Q: What does r²SCAN + T-matrix and Boltzmann transport give for the Ce_Ga defect in β-gallium sesquioxide (octahedral Ga site, charge +1, no free-carrier scattering, 1e20 defects/cm³) (remark: this method missed its lab check on dopants that give free carriers; the longest shear waves are probably too slow)?
A: The average inverse relaxation time for phonon-defect scattering at 1 THz (mass term only) is 0.091 ns⁻¹.

Task: estimate the r²SCAN + T-matrix and Boltzmann transport result for Be on C's site in C [Fd-3m] (charge +1, 3 unpaired electrons, no free-carrier scattering, 1e20 defects/cm³) (remark: this method missed its lab check on dopants that give free carriers; leaves out scattering by the defect's spin or reorientation).
Answer: average inverse relaxation time for phonon-defect scattering at 4 THz (mass term only) 0.0026 ns⁻¹, average inverse relaxation time for phonon-defect scattering at 6 THz (mass term only) 0.014 ns⁻¹, average inverse relaxation time for phonon-defect scattering at 8 THz (mass term only) 0.044 ns⁻¹, average inverse relaxation time for phonon-defect scattering at 12 THz (mass term only) 0.25 ns⁻¹, average inverse relaxation time for phonon-defect scattering at 16 THz (mass term only) 1.2 ns⁻¹ and average inverse relaxation time for phonon-defect scattering at 24 THz (mass term only) 5.5 ns⁻¹

Task: estimate the r²SCAN + T-matrix and Boltzmann transport result for the N_O defect in zincite (zinc monoxide) (neutral, 1 unpaired electron, 1e20 defects/cm³) (remark: this method missed its lab check; leaves out scattering by the defect's spin or reorientation; the change in the bonds probably reaches beyond the atoms calculated).
Answer: average inverse relaxation time for phonon-defect scattering at 1.5 THz (mass term only) 0.00073 ns⁻¹, average inverse relaxation time for phonon-defect scattering at 2 THz (mass term only) 0.0022 ns⁻¹, average inverse relaxation time for phonon-defect scattering at 3 THz (mass term only) 0.018 ns⁻¹ and average inverse relaxation time for phonon-defect scattering at 4 THz (mass term only) 0.016 ns⁻¹

Task: estimate the r²SCAN + T-matrix and Boltzmann transport result for the Br_O defect in IGZO (ZnInGaO4) [R3m] (ordered model, (1 Ga + 3 Zn)-coordinated O site, charge +1, no free-carrier scattering, 1e20 defects/cm³) (remark: this method missed its lab check on dopants that give free carriers; the real, disordered material conducts heat much less well).
Answer: average inverse relaxation time for phonon-defect scattering at 0.5 THz (mass term only) 0.0051 ns⁻¹, average inverse relaxation time for phonon-defect scattering at 1 THz (mass term only) 0.089 ns⁻¹, average inverse relaxation time for phonon-defect scattering at 1.5 THz (mass term only) 0.56 ns⁻¹, average inverse relaxation time for phonon-defect scattering at 2 THz (mass term only) 2.3 ns⁻¹, average inverse relaxation time for phonon-defect scattering at 3 THz (mass term only) 14 ns⁻¹ and average inverse relaxation time for phonon-defect scattering at 4 THz (mass term only) 27 ns⁻¹

Task: estimate the HSE06 (partly with r²SCAN force constants) + T-matrix and Boltzmann transport result for the H_O defect in baddeleyite (zirconium(IV) oxide) (threefold O site, charge +1, no free-carrier scattering, 1e20 defects/cm³) (remark: the same calculation in r2SCAN missed its lab check on dopants that give free carriers; the host's anharmonic force constants fit less well than usual).
Answer: average inverse relaxation time for phonon-defect scattering at 3 THz (mass term only) 0.24 ns⁻¹, average inverse relaxation time for phonon-defect scattering at 4 THz (mass term only) 3.3 ns⁻¹ and average inverse relaxation time for phonon-defect scattering at 6 THz (mass term only) 9.2 ns⁻¹

Task: estimate the r²SCAN + T-matrix and Boltzmann transport result for N on O's site in monoclinic HfO2 [P21/c] (threefold O site, charge +4, 1 unpaired electron, N relaxed off the site, like an interstitial beside a vacancy, no free-carrier scattering, 1e20 defects/cm³) (remark: this method missed its lab check on dopants that give free carriers; leaves out scattering by the defect's spin or reorientation; the host's anharmonic force constants fit less well than usual).
Answer: average inverse relaxation time for phonon-defect scattering at 1.5 THz (mass term only) 0.00015 ns⁻¹, average inverse relaxation time for phonon-defect scattering at 2 THz (mass term only) 0.00045 ns⁻¹, average inverse relaxation time for phonon-defect scattering at 3 THz (mass term only) 0.0024 ns⁻¹, average inverse relaxation time for phonon-defect scattering at 4 THz (mass term only) 0.016 ns⁻¹, average inverse relaxation time for phonon-defect scattering at 6 THz (mass term only) 0.28 ns⁻¹ and average inverse relaxation time for phonon-defect scattering at 8 THz (mass term only) 5.3 ns⁻¹

Q: What does r²SCAN + T-matrix and Boltzmann transport give for the W_Si defect in 4H-carborundum (4H polytype, quasi-cubic (k) Si site, charge +1, 1 unpaired electron, no free-carrier scattering, 1e20 defects/cm³) (remark: this method missed its lab check on dopants that give free carriers; leaves out scattering by the defect's spin or reorientation; rough, as its electronic state depends on the k-points)?
A: The average inverse relaxation time for phonon-defect scattering at 2 THz (mass term only) is 3.5 ns⁻¹, the average inverse relaxation time for phonon-defect scattering at 3 THz (mass term only) is 40 ns⁻¹, the average inverse relaxation time for phonon-defect scattering at 4 THz (mass term only) is 600 ns⁻¹, the average inverse relaxation time for phonon-defect scattering at 6 THz (mass term only) is 140 ns⁻¹, the average inverse relaxation time for phonon-defect scattering at 8 THz (mass term only) is 62 ns⁻¹ and the average inverse relaxation time for phonon-defect scattering at 12 THz (mass term only) is 67 ns⁻¹.

Task: estimate the r²SCAN + T-matrix and Boltzmann transport result for the O_Sb defect in gallium(III) antimonide-I (charge -1, O relaxed off the site, no free-carrier scattering, 1e20 defects/cm³) (remark: this method missed its lab check on dopants that give free carriers).
Answer: average inverse relaxation time for phonon-defect scattering at 0.5 THz (mass term only) 0.040 ns⁻¹, average inverse relaxation time for phonon-defect scattering at 1 THz (mass term only) 0.69 ns⁻¹, average inverse relaxation time for phonon-defect scattering at 1.5 THz (mass term only) 6.2 ns⁻¹, average inverse relaxation time for phonon-defect scattering at 2 THz (mass term only) 28 ns⁻¹ and average inverse relaxation time for phonon-defect scattering at 3 THz (mass term only) 20 ns⁻¹

Q: What does PBEsol (partly with r²SCAN force constants) + T-matrix and Boltzmann transport give for the C_O defect in tetragonal rutile tin(IV) oxide (charge -1, 1 unpaired electron, no free-carrier scattering, 1e20 defects/cm³) (remark: the same calculation in r2SCAN missed its lab check on dopants that give free carriers; leaves out scattering by the defect's spin or reorientation)?
A: The average inverse relaxation time for phonon-defect scattering at 1.5 THz (mass term only) is 0.00091 ns⁻¹, the average inverse relaxation time for phonon-defect scattering at 2 THz (mass term only) is 0.0027 ns⁻¹, the average inverse relaxation time for phonon-defect scattering at 3 THz (mass term only) is 0.019 ns⁻¹, the average inverse relaxation time for phonon-defect scattering at 4 THz (mass term only) is 0.10 ns⁻¹, the average inverse relaxation time for phonon-defect scattering at 6 THz (mass term only) is 1.5 ns⁻¹ and the average inverse relaxation time for phonon-defect scattering at 8 THz (mass term only) is 11 ns⁻¹.

Q: What does HSE06 (partly with r²SCAN force constants) + T-matrix and Boltzmann transport give for the H_As defect in zinc blende indium monoarsenide [F-43m] (neutral, H relaxed off the site, like an interstitial beside a vacancy, 1e20 defects/cm³) (remark: the same calculation in r2SCAN missed its lab check; from a small supercell, whose images affect the defect strongly)?
A: The average inverse relaxation time for phonon-defect scattering at 0.5 THz (mass term only) is 0.022 ns⁻¹, the average inverse relaxation time for phonon-defect scattering at 1 THz (mass term only) is 0.41 ns⁻¹, the average inverse relaxation time for phonon-defect scattering at 1.5 THz (mass term only) is 3.8 ns⁻¹ and the average inverse relaxation time for phonon-defect scattering at 2 THz (mass term only) is 14 ns⁻¹.